Computed values

DFT (PBEsol) run on AlGa5N2P4 (P3m1) finished: formation energy per atom = -0.29 eV/atom
DFT (r2SCAN) run on HfNi2As2 (I4/mmm) finished: formation energy per atom = -0.45 eV/atom
r2SCAN+rVV10 run on HgCd2SSe2 (P-3m1) finished: formation energy per atom = -0.49 eV/atom
DFT (LDA) run on hafnium tungsten oxide Hf3WO8 (P-4m2) (remark: doubtful: it includes the strain energy of another functional's geometry) finished: formation energy per atom = -3.41 eV/atom